| Formula | Symmetry | Case | Functional | Remark | Theoretical band gap [eV] |
|---|---|---|---|---|---|
| Pd5SiP | P4/mmm | - | PBEsol+DMFT | - | 0.00 |
| NaLa2TaS6 | R3 | - | AM05 | - | 1.68 |
| InGa2Al3As4Sb2 | Cm | +1.5% uniaxial deformation along [100] | DFT-PBEsol | doubtful: the gap is so narrow that the bands may be crossed or inverted | 0.07 |
| BiInO3 | Pna21 | +1.5% biaxial strain in the (010) plane | mBJ | - | 4.15 |
| ScAlN2 | P4/mmm | - | DD-PBE0 | - | 1.40 |
| Na2LiOCl | P4/mmm | - | MS0 | - | 3.81 |
| TaRhNi4 | F-43m | (001)-plane biaxial strain: +1.5% | DFT-HSE06 | - | 0.00 |
| Lu2Pd2PBiO2 | P4mm | on the lattice of La2Pd2PBiO2 | DFT-HSE06 | - | 0.00 |